{"formula": "cubic CaF2", "xc": "mBJ", "harmonic mean of the directional hole effective masses [m₀]": 2.333}
{"formula": "Ac2SiI2", "sg": "P-3m1", "case": "(0001) biaxial strain, ε = -1%", "xc": "rMS-RPBEl", "harmonic mean of the directional hole effective masses [m₀]": 0.464}
{"formula": "C6H8N2Se2", "sg": "P21/c", "xc": "PBEsol+D3", "harmonic mean of the directional hole effective masses [m₀]": 2.708}
{"formula": "Pb2H7NS", "sg": "Cc", "xc": "r2SCAN+rVV10", "harmonic mean of the directional hole effective masses [m₀]": 0.821}
{"formula": "HfCdF6", "sg": "R-3", "xc": "PBEsol", "remark": "doubtful", "harmonic mean of the directional hole effective masses [m₀]": 0.996}
{"formula": "AlInSbAs", "sg": "Pmm2", "xc": "PBEsol", "harmonic mean of the directional hole effective masses [m₀]": 0.073}
{"formula": "InAlMgS2Te2", "sg": "C2", "xc": "PBEsol+D3(BJ)", "harmonic mean of the directional hole effective masses [m₀]": 0.354}
{"formula": "C3H9Br2IO", "sg": "C2/c", "xc": "HSE06", "remark": "doubtful", "harmonic mean of the directional hole effective masses [m₀]": 3.406}
{"formula": "Ag3PS4", "sg": "Pmn2_1", "case": "+2.25% shear, axes [001] and [010]", "xc": "r2SCAN", "harmonic mean of the directional hole effective masses [m₀]": 0.936, "ΔE vs. the undeformed cell [meV per atom]": 0.408, "τ_shear [GPa]": 0.262}
{"formula": "InPt2Ti2Sb", "sg": "I-42d", "case": "(001) biaxial strain, ε = -1.2%", "xc": "PBEsol", "harmonic mean of the directional hole effective masses [m₀]": 0.810, "ΔE vs. the undeformed cell [meV per atom]": 3.576, "average in-plane normal stress (+ tensile, − compressive) [GPa]": -2.376}
{"formula": "CdLaPS", "sg": "R-3m", "xc": "PBEsol", "harmonic mean of the directional hole effective masses [m₀]": 0.632}
{"formula": "PbCdSe2", "sg": "P3m1", "case": "at 8 GPa", "xc": "LDA", "harmonic mean of the directional hole effective masses [m₀]": 0.632}
{"formula": "AlLiS2", "sg": "R-3m", "xc": "PBEsol", "harmonic mean of the directional hole effective masses [m₀]": 0.761}
{"formula": "TiZrHf2O8", "sg": "C2/m", "case": "biaxially strained by +1.5% in the (001) plane, cell otherwise fixed", "xc": "GAM", "harmonic mean of the directional hole effective masses [m₀]": 2.373}
{"formula": "PbIn2F4", "sg": "I4/mmm", "xc": "LDA", "harmonic mean of the directional hole effective masses [m₀]": 1.787, "optical transition energy (median) [eV]": 4.074, "isotropic shear modulus μ (Hill approximation) [GPa]": 17.45, "E_Hill [GPa]": 45.47, "elastic modulus C11 [GPa]": 62.14}
{"formula": "Hf2Ge2TiO10", "sg": "R3m", "case": "in the Hf2Zr2TiO10 lattice", "xc": "PBEsol", "harmonic mean of the directional hole effective masses [m₀]": 0.997}
{"formula": "B6As5Sb", "sg": "Cm", "case": "+2% biaxial strain in the (001) plane, other dimensions held", "xc": "SCAN+rVV10", "harmonic mean of the directional hole effective masses [m₀]": 0.243}
{"formula": "CaPb2Te2Se", "sg": "Immm", "xc": "PBEsol", "harmonic mean of the directional hole effective masses [m₀]": 0.170, "isotropic shear modulus μ (Hill approximation) [GPa]": 25.42, "E_Hill [GPa]": 64.46, "Poisson's ratio (Voigt–Reuss–Hill average)": 0.268, "longitudinal sound velocity v_l (polycrystalline) [km s⁻¹]": 3.385}
{"formula": "VCsCl6", "sg": "R-3m", "xc": "LDA+SOC", "harmonic mean of the directional hole effective masses [m₀]": 1.907}
{"formula": "C6Cl2N2S4", "sg": "P2_1/c", "case": "under an applied pressure of 4 GPa", "xc": "rVV10", "remark": "doubtful", "harmonic mean of the directional hole effective masses [m₀]": 1.239}
{"formula": "4H-GeC", "sg": "P63mc", "case": "-3% uniaxial strain along [0001]", "xc": "GFN1-xTB (tight binding)", "harmonic mean of the directional hole effective masses [m₀]": 0.526, "ΔE vs. the undeformed cell [meV per atom]": 12.17, "uniaxial stress σ (positive in tension) [GPa]": -10.58}
{"formula": "Na9PTe3", "sg": "Pm-3m", "xc": "PBEsol+D3(BJ)", "remark": "doubtful", "harmonic mean of the directional hole effective masses [m₀]": 1.034}
{"formula": "CsZn2I5", "sg": "C2", "xc": "PBEsol", "remark": "doubtful", "harmonic mean of the directional hole effective masses [m₀]": 0.805}
{"formula": "AlY3O6", "sg": "R3", "xc": "WC", "remark": "doubtful", "harmonic mean of the directional hole effective masses [m₀]": 2.133}